C$_{8}$H$_{8}$Cl$_{2}$CuN$_{4}$O$_{8}$ [C2/c] by HSE06 → sizes of the largest moments within atomic spheres (Cu) 0.72 μB
Sr2UMoO6 [P2_1/c, #14] by HSE06 → sizes of the largest moments within atomic spheres (Mo) 1.69 μB, sizes of the largest moments within atomic spheres (U) 0.96 μB
Li$_{3}$IrO$_{4}$ [C2/m] by HSE06 → sizes of the largest moments within atomic spheres (Ir) 0.84 μB, sizes of the largest moments within atomic spheres (O) 0.28 μB
LiTlInF6 [P312] by HSE06 → sizes of the largest moments within atomic spheres (Tl) 0.27 μB